First-principles data

According to HSE06 on r²SCAN geometries, an O atom (bonded to 3 In and 1 Zn; 3.62 Å from the defect) at interstitial H (charge +1; as a hydroxyl; nearest metals Zn at 2.3 Å, Zn at 2.6 Å, In at 2.6 Å, In at 2.6 Å and Ga at 2.8 Å) in amorphous In-Ga-Zn-O (In:Ga:Zn = 5:1:3) (remark: such values missed their lab check; a learned potential made the glass) has an oxygen-17 quadrupolar coupling C_Q of -0.91 MHz.
At the LAK on r²SCAN geometries level, an In atom (bonded to 5 O; to 6 O without the defect; 2.31 Å from the defect) at an O vacancy (charge 0; the missing O was bonded to 2 In and 1 Ga; nearest metals Ga at 1.4 Å, In at 1.8 Å, In at 2.3 Å, Zn at 2.7 Å and Zn at 3.4 Å) in amorphous In-Ga-Zn-O (In:Ga:Zn = 4:2:3) (remark: such values missed their lab check, which had only other elements; a learned potential made the glass) shows a ¹¹⁵In nuclear quadrupole coupling constant (C_Q) of 213 MHz.
According to r²SCAN+rVV10, Pca2₁ Hf0.5Zr0.5O2 with 6.25% Lu on cation sites, compensated by vacancies on 1.56% of O sites ((001) film at +2% biaxial strain, one quasi-random Hf15Zr15Lu2O63 cell) has a mean Z* of Lu of 3.85 e, a mean Z* of Hf of 5.21 e, a mean Z* of Zr of 5.29 e and a mean Z* of O of -2.62 e.
According to DFT (LDA), the tetragonal P42/nmc phase of Hf0.5Zr0.5O2 with Y (6.25% of cation sites) and Ge (3.12% of cation sites), charge-balanced by vacancies on 1.56% of the O sublattice (stress-free, one quasi-random Zr15Hf14Y2GeO63 cell) (remark: the same calculation in r2SCAN+rVV10 missed its lab check) has a direction-averaged clamped-strain static permittivity of 33.3, an ε_min^S (static, smallest principal value) of 22.8, an intermediate principal clamped static permittivity ε^S of 35.8 and a largest principal static εr at constant strain of 41.3.
According to rev-vdW-DF2, CHCHCHCCH(a) → CHCCHCHC(a) + H(a) on the Cu(111) facet has a breaking C-H bond distance at the TS of 1.86 Å, an absolute value of the transition-state imaginary frequency, frozen slab of 747 cm-1, a net Bader charge of the adsorbate at the transition state of -1.19 e and a change in forward activation energy on including zero-point energy of -0.16 eV.
At the ωB97M-V//ωB97X-D3(BJ) level, gaseous FeF(CO)3 (name: tricarbonylfluoroiron) (remark: spin-contaminated) shows a Fe 3d character of the excess-electron orbital in the relaxed anion of 70 %, a C 2s character of the excess-electron orbital in the relaxed anion of 10 %, a C 2p character of the excess-electron orbital in the relaxed anion of 8 %, a F 2p character of the excess-electron orbital in the relaxed anion of 5 % and a root-mean-square radius of the excess electron's orbital at the optimized anion geometry of 1.2 Å.
At the DFT-r2SCAN level, Mg incorporated on the W sublattice (Mg_W) in WC (space group P-6m2, No. 187) (remark: not checked against measurements; may not be converged with the cell's size) shows a solution energy of Mg relative to bulk Mg and bulk W of 4.07 eV.
According to DFT-HSE06, an O vacancy adjacent to Al incorporated on the Hf sublattice (V_O–Al_Hf) in monoclinic HfO2 (charge 0, spin 1/2, on the O site with 3 Hf at a mean 2.08 Å, about C1 symmetry, nucleus: Hf with 7 O at 2.05 to 2.25 Å, 3.38 Å from the atom with the most spin) (remark: hardly checked against measurements for such a metal; the orbital term is left out, and may be large; the isotropic part lacks core polarization) has a smallest-magnitude principal value of the ¹⁷⁷Hf hyperfine tensor of 19.8 MHz, a hafnium-177 hyperfine interaction tensor eigenvalue with the middle absolute value of 20.6 MHz and a largest-magnitude principal value of the ¹⁷⁷Hf hyperfine tensor of 21.5 MHz.
At the r²SCAN ΔSCF level, H in an interstitial position (H_i) in B3 AlAs (charge -1, atom: Al with 1 H at 1.86 Å and 4 As at 2.44 to 2.70 Å, 1.9 Å from the defect) (remark: such values missed their lab check, which had only other elements) shows a ΔEB(Al 2p) relative to the perfect crystal of -0.44 eV, an initial-state Al 2p binding-energy shift with respect to the pristine crystal of -0.45 eV and a final-state term of the Al 2p CLS (referenced to the defect-free bulk) of 0.01 eV.
According to transition-state theory with Eckart tunneling on PBE0-D3(BJ)//ωB97X-D3(BJ), the gas-phase reaction MoH2Cp2 + cyclo[OSiH2OSiH2] → MoH(OSiH2OSiH3)Cp2 (second reactant: a molecular model of a siloxane ring of two Si; surface modeled: silica) (remark: not checked against measurements) has a log₁₀ of the second-order rate constant (cm³ molecule⁻¹ s⁻¹) in the infinite-pressure limit at 100 °C of -34.7, a log₁₀ of the second-order rate constant (cm³ molecule⁻¹ s⁻¹) in the infinite-pressure limit at 200 °C of -30.3, a log₁₀ of the second-order rate constant (cm³ molecule⁻¹ s⁻¹) in the infinite-pressure limit at 300 °C of -27.5 and a log₁₀ of the second-order rate constant (cm³ molecule⁻¹ s⁻¹) in the infinite-pressure limit at 400 °C of -25.4.
According to r²SCAN ΔSCF on r²SCAN+rVV10 geometries, a surface Ti atom (bonded to 5 N, and to Co of the adsorbate; 0.1 Å below the adsorbate-free surface's top heavy atom) beside intact adsorbed CoCp(CO)2 on bare TiN (100) substrate (coverage 0.86 per nm²) (remark: its lab check passed, but had no case like this; partly dissociated, with a bond stretched by over 18%) has a ΔBE(Ti 2p3/2) vs. the substrate peak of 0.19 eV, an initial-state contribution to the Ti 2p3/2 core-level shift relative to the substrate peak of 0.24 eV and a ΔBE_final(Ti 2p3/2) vs. substrate peak of -0.05 eV.
At the DD-RSH-CAM level, Zn in an interstitial position (Zn_i) in diamond-cubic Ge (space group Fd-3m, No. 227) (remark: a charge may not be stable; a lower state may be missing; this method missed its lab check) shows a most positive stable charge state of 2 e.